Computed values

1. a-Si$_3$N$_4$ slab carrying 4.3 F and 4.3 NH per nm² of surface, etch step (*N)3SiF + H2O(g) → (*N)2SiF(OH) + *NH (H2O breaking the Si-N back bond), cleavage of the 1.80 Å bond of the Si initially coordinated by F at 1.58 Å and N at 1.73, 1.77 and 1.80 Å, cell area 1.16 nm²: r2SCAN+rVV10 (remark: its edge-sharing tetrahedra may be unusually reactive; one patch of a glass that a learned potential made; one site of one small amorphous model; the surface is metastable, as it has a lower form) computed post-reaction thin-slab bandgap (products adsorbed, surface states included) 4.16 eV
2. (101)-oriented α-cristobalite SiO$_2$ with 4.9 single surface silanol groups per square nanometer, etch step (*O)2(*S)SiF + HCl(g) → (*O)2SiClF + *SH (HCl breaking the Si-S back bond; S in place of one of the site's O neighbours), computational cell spanning 1.63 nm² in the surface plane: HSE06-D3(BJ)//r2SCAN+rVV10 computed E$_g$ of the thin slab before reaction, surface states included 6.44 eV, pre-reaction highest occupied energy level of the slab with respect to vacuum -7.87 eV, vacuum-aligned LUMO level of the starting slab -1.43 eV, computed band gap of the thin slab at the transition state, including surface states 5.42 eV, computed post-reaction thin-slab bandgap (products adsorbed, surface states included) 6.33 eV
3. Si(100)-(2×1), with one F on each dimer atom, etch step (*Si)2(*SiF)CF + F2(g) → (*Si)2CF2 + *SiF2 (F2 breaking the C-Si dimer bond; C in place of the reacting Si atom), 1.18 nm² cell: HSE06-D3(BJ)//r2SCAN+rVV10 (remark: its k-points omit Γ, so the gap may be too wide) computed E$_g$ of the thin slab before reaction, surface states included 1.84 eV, pre-reaction highest occupied energy level of the slab with respect to vacuum -7.12 eV, vacuum-aligned LUMO level of the starting slab -5.28 eV, computed gap between the highest occupied and lowest unoccupied levels of the thin slab, surface states included, after the step and loss of any gaseous product 1.92 eV, E$_{HOMO}$ − E$_{vac}$ of the slab (after the step, any gaseous product desorbed) -7.16 eV, lowest unoccupied energy level of the slab relative to vacuum after the reaction step and removal of any gaseous product -5.25 eV